| crystal | symmetry | method | result |
|---|---|---|---|
| CrF2O | C2/c, no. 15 | r²SCAN+U+rVV10 | mean atomic volume 11.0 Å^3/atom |
| CoAuF6 | P-1 | r²SCAN+U | ΔHf -1.64 eV per atom |
| AlFeMnTi | F-43m, no. 216 | r2SCAN | ΔHf -0.31 eV per atom |
| Re2STa3 | P4/nmm, no. 129 | r²SCAN+rVV10 | ΔHf -0.48 eV per atom |
| AgBr2Rb | Cmcm, no. 63 | r²SCAN+rVV10 | net magnetic moment μ 0.00 μB per atom |
| AgAuBr6Rb2 | I4/mmm, no. 139 | r²SCAN+rVV10 | ΔHf -1.01 eV per atom |
| BaMnSb2 | Imm2, no. 44 | r2SCAN | ρ_calc 5.79 g/cm³; energy relative to the most stable decomposition products -22 meV/atom; cohesive energy Ec 3.41 eV per atom |
| BiGeLa | Cmcm, no. 63 | r2SCAN | mean atomic volume 28.8 Å^3/atom |
| BN2S2OF7 | P21/m | r²SCAN+D4 | ΔHf -1.54 eV per atom |
| B4Na3Ni4O12 | R3, no. 146 | r²SCAN+U | largest atom-resolved magnetic moment 1.63 μB; Js 0.00 T; E(lowest non-FM order) − E(FM) -4 meV per magnetic atom |
| K2Lu2Pb2F | I4/mmm | r2SCAN | net magnetic moment μ 0.11 μB per atom |
| BNi6Sc2 | P4/mmm, no. 123 | r2SCAN | net magnetic moment μ 0.04 μB per atom |